First-principles data

We ran revPBE on AsCu₂ [P4/nmm] and found that its near-Fermi-level density of states (DOS, window half-width ≈ 0.4 eV) is 0.315 states/eV per atom.